- Ru-Ir compound Ru3Ir in Pmmn, (100) face, d_slab = 6.4 Å: HSE06 theoretical band gap 0.00 eV